Calculated properties

Q: What does RPBE//r2SCAN+rVV10 give for a neutral Te atom on Ge's site in clean Ge(001)-2×1, strained by −3.0% in its plane (1.20 nm² cell) (remark: r2SCAN+rVV10 missed its lab check; may include the trapping of the dopant's carrier)?
A: The segregation energy from layer 9 to layer 2, negative if favorable is -1.86 eV, the energy of the atom in the third layer under a dimer row relative to the ninth layer is -1.34 eV, the E(layer 4, between dimer rows) − E(layer 9) is -0.75 eV and the energy of the atom in the sixth layer relative to the ninth layer is -0.33 eV.